formula; theory; remark; thermochemical threshold energy at 0 K [eV]
dissociative electron attachment to gas-phase WO2F2 yielding O⁻ and WOF2; B2GP-PLYP-D3(BJ)//ωB97X-D3(BJ); not checked against measurements; 5.85
gas-phase dissociative ionization e⁻ + ZrCl4(NHMe2) → ZrCl3(NHMe2)⁺ + Cl + 2 e⁻; PBE0-D3(BJ)//ωB97X-D3(BJ); not checked against measurements; 10.57
gas-phase TiF(OH)2⁺ production via e⁻ + TiF(OH)3 → TiF(OH)2⁺ + OH + 2e⁻; r2SCAN-D4//ωB97X-D3(BJ); not checked against measurements; 12.39
Ru(CO)3⁻ formation through loss of neutral NH3 in DEA to gaseous Ru(CO)3(NH3); ωB97M-V//ωB97X-D3(BJ); not checked against measurements; -0.20